Calculated properties

alpha-quartz GeO2 in P3121, #152, F_O defect, charge 0, spin 1/2, about C1 symmetry, nucleus: Ge with 3 O at 1.77 to 1.78 Å, with the most spin | DD-PBE0 on HSE06 geometries (remark: this charge is never the stable one) | nuclear quadrupole coupling constant C_Q of ⁷³Ge: -10.6 MHz | ∫(ρ↑ − ρ↓) dV over the atom's Voronoi cell: 0.505 electrons